Simulation summary

Q: What does Hartree-Fock give for orthorhombic SnPb₂SSeTe [Amm2] (remark: doubtful: it includes the strain energy of another functional's geometry)?
A: The enthalpy of mixing ΔH_mix from the I4mm end members Pb₃SSeTe and Sn₃SSeTe is 8.276 meV/atom.